Simulation summary

Q: What does r²SCAN give for an O atom (bonded to 1 In and 2 Ga; 1.65 Å from the defect) at an O vacancy (charge +2; the missing O was bonded to 3 Ga; nearest metals Ga at 1.6 Å, Ga at 2.0 Å, Ga at 2.1 Å, In at 2.9 Å and Ga at 3.6 Å) in In-Ga-O in the amorphous phase (In:Ga at. ratio 1:5) (remark: not checked against measurements; a learned potential made the glass; without the cell's charged background, about 0.2 eV higher per unit of positive charge; with the core hole its sign may differ)?
A: The initial-state oxygen 1s core-electron binding energy minus its mean value in the film without defects is 0.08 eV and the ΔE_B(O 1s, initial state) with respect to the same site in the defect-free cell is 0.70 eV.

Q: What does ωB97M-V//ωB97X-D3(BJ) give for the product complex of the gas-phase protolysis InCp + HBr → InBr + CpH (total electron spin 0) (remark: not checked against measurements)?
A: The ΔH(298 K) relative to separated reactants is -75.1 kJ/mol.

Task: estimate the HSE result for Tc on Si's site in zinc-blende SiGe [F-43m] (an ordered alloy, in its lowest form at each charge) (remark: not checked against measurements).
Answer: (0/-) level relative to the valence band maximum 0.43 eV, pressure dependence of the (0/-1) level above E_V, d(E_T − E_V)/dP -4 meV/GPa and d[E_C − ε(0/-1)]/dP -13 meV/GPa

Task: estimate the result of a mean-field microkinetic model on optB88-vdW//rev-vdW-DF2 (worse than guessing on published processes) for thermal ALD of Mo5Si3 on Si-terminated Mo5Si3(110) from Mo(N(CH3)2)4, then SiH2I2 (doses: 10 Pa for 2 s then 100 Pa for 10 s, with 5 s purges) (remark: this model missed its lab check; growth from the precursor alone may be false; the model has no sink for the precursor's carbon, so any that stays limits growth; some by-products' volatility is assumed; unlimited, CVD-like growth from an endless supply of gas, off the film's composition, with solid C favoured; the precursor alone deposits more if its residues can form a compound).
Answer: net growth per cycle of molybdenum at a deposition temperature of 300 °C 0.19 atoms/nm² and net growth per cycle of silicon at a deposition temperature of 300 °C 0.38 atoms/nm²

Task: estimate the HSE06 on r2SCAN geometries result for a Zn atom (bonded to 4 O at 1.92 to 2.22 Å) (the lower in coupling of 2 such) in Ga-Zn-O in the amorphous phase (Ga:Zn at. ratio 1:1) (pristine structure from quench run 5) (remark: such values missed their lab check; a learned potential made the glass).
Answer: ⁶⁷Zn quadrupole coupling C_Q (eQV_zz/h) 28.2 MHz

Task: estimate the r2SCAN+rVV10 result for an isolated slab with 6 metal-atom layers built from bulk P21/c Hf₀.₅Zr₀.₅O₂ in the (001) orientation (Hf and Zr in alternate planes, 2×1 cell, bare, doped with 1 Ta for Hf and 1 N for O per 53 Å² cell, dopants in the second cation layer at the face with the lower vacuum level before doping) (remark: not checked against measurements; the k-mesh can miss a band edge).
Answer: ionisation potential at the surface with the higher vacuum level before doping 8.02 eV, IP (face with the lower vacuum level prior to doping) 7.33 eV, electron affinity on the side that had the higher vacuum level in the undoped film 3.96 eV, electron affinity on the side that had the lower vacuum level in the undoped film 3.26 eV and calculated E_gap (counting any surface states) 4.07 eV

Q: What does DD-PBE0 on HSE06 geometries give for Tc on a lattice site in cubic diamond (carbon) (charge +1, spin 1, about Td symmetry, nucleus: C with 4 C at 1.54 to 1.56 Å, 2.96 Å from the atom with the most spin, mean of 12 alike)?
A: The isotropic ¹³C hyperfine coupling constant is -0.80 MHz, the ¹³C anisotropic hyperfine parameter b (A∥ = a + 2b) is 0.69 MHz and the spin density integrated over the atom's Voronoi cell is 0.000 electrons.

Task: estimate the PBE0-D3(BJ)//ωB97X-D3(BJ) result for an intermediate of the gas-phase ligand exchange Al(CH3)2Cl + Al(N(CH3)2)3 → Al(N(CH3)2)(CH3)Cl + Al(N(CH3)2)2(CH3) (singlet spin state, old bonds retained alongside the new) (remark: not checked against measurements).
Answer: ΔH(298 K) relative to separated reactants -152.5 kJ/mol

Task: estimate the ωB97X-D3(BJ) result for the transition state of the gas-phase ligand exchange WO(CH3)3F + Al(CH3)3 → WO(CH3)4 + Al(CH3)2F (singlet path, step 2 of 2).
Answer: Al–F distance (bond formed in the reaction) 1.68 Å and Mayer bond index of the Al-F bond that the reaction creates 0.99

Task: estimate the DFT-LDA result for polar orthorhombic (Pca21) ZrO₂ with In on 6.25% of the cation sites and compensating vacancies on 1.56% of the O sites (epitaxially strained to the (111) plane of the polar phase at +2% biaxial strain, in its own lowest-energy orientation, single Zr₃₀In₂O₆₃ SQS) (remark: not checked against measurements).
Answer: energy referenced to the polar Pca21 film 0.0 meV per formula unit

Task: estimate the PBEsol on HSE06 geometries result for a defect pair of substitutional Cl on the O site and substitutional Ca on the Zr site in baddeleyite (zirconia) (charge -2, spin 1/2, on the O site with 3 Zr at a mean 2.09 Å, about C1 symmetry, nucleus: Ca with 6 O at 2.21 to 2.45 Å and 1 Cl at 2.66 Å, part of the defect, 3.63 Å from the atom with the most spin).
Answer: calcium-43 NQCC -2.61 MHz and spin density integrated over the atom's Voronoi cell 0.001 electrons

Task: estimate the HSE06-D3(BJ)//r2SCAN+rVV10 result for the etch step (*O)3SiF + HF(g) + HF(g) → (*O)2SiF2 + *OH + HF(g) (HF breaking the Si-O back bond, with a second HF as the proton's relay) on (101) α-cristobalite SiO₂ bearing 4.9 NH₂ groups per nm² (simulation cell of 1.63 nm²) (remark: not checked against measurements; a better way to the gas may need less; the surface is metastable, as it has a lower form).
Answer: desorption energy of the gas-phase product 0.56 eV

Task: estimate the HSE06 on r2SCAN geometries result for a Ga atom (bonded to 4 O; 2.08 Å from the defect) at an O vacancy (charge +2; the missing O was bonded to 3 Ga; nearest metals Ga at 2.1 Å, Ga at 2.1 Å, Ga at 2.6 Å, Ga at 2.8 Å and Zn at 2.9 Å) in Ga-Zn-O in the amorphous phase (Ga:Zn at. ratio 2:1) (remark: such values missed their lab check; a learned potential made the glass).
Answer: nuclear quadrupole coupling constant C_Q of ⁷¹Ga 27.7 MHz

Task: estimate the r2SCAN+rVV10 result for one O atom on free-standing monolayer h-BN with a four-atom hole (one N and its three neighbours) whose 6 rim atoms are replaced by O (at the transition state for permeation) (remark: the top is that of leaving the landing site, not of the opening itself; changing places with one of the sheet's atoms may be far easier).
Answer: sheet deformation energy 0.00 eV and net spin moment 2 μ_B

Task: estimate the r2SCAN+rVV10 on r2SCAN geometries result for Rh interstitial in a-Na₂Si₂O₅ (mean of per-cell minimum-energy sites) (remark: not checked against measurements; a learned potential made the glass; inside a band).
Answer: (3+/2+) level relative to the valence band maximum -0.06 eV

Q: What does optB86b-vdW on r2SCAN geometries give for interstitial Ir in Pd2Si [P-62m] (remark: not checked against measurements; it pushes an atom of Pd off its site)?
A: The dissolution energy of Ir, referenced to bulk Ir is 0.71 eV.